* RbNa2TlBr6 (R3): HSE06 computed Eg 2.68 eV
* Sb3Te2 (R-3m, No. 166): r2SCAN+rVV10 (remark: elastically unstable) calculated density 6.60 g/cm^3
* VIrP (Pnma, No. 62), 193Ir Mössbauer spectrum: r²SCAN Ir IS vs. Ir metal -0.29 mm/s
* C20H28CoNa2O26 (P-1, No. 2): r2SCAN+U+rVV10 Vzz(Na) 0.97 ×10²¹ V/m², quadrupole asymmetry parameter for sodium 0.35, magnitude of the Na quadrupole coupling constant 2.44 MHz, highest Na NQR frequency 1.24 MHz, Vzz(Co) 9.97 ×10²¹ V/m², quadrupole asymmetry parameter for cobalt 0.39